Simulation summary

Q: What does DFT-HSE06 give for O on N's site next to a vacancy of B in h-BN (space group P63/mmc) (at the measured lattice, charge 0, spin 1, about C2v symmetry, nucleus: B with 3 N at 1.40 to 1.45 Å, 1.4 Å from the atom with the most spin, mean of 2 alike)?
A: The nuclear quadrupole coupling constant of ¹¹B is 3.48 MHz, the EFG asymmetry (Vxx − Vyy)/Vzz is 0.18, the Voronoi spin population of the atom is 0.006 electrons, the s contribution to the site's PAW-sphere spin magnetisation is -0.002 electrons and the spin-up minus spin-down p occupation in the atom's PAW sphere is -0.002 electrons.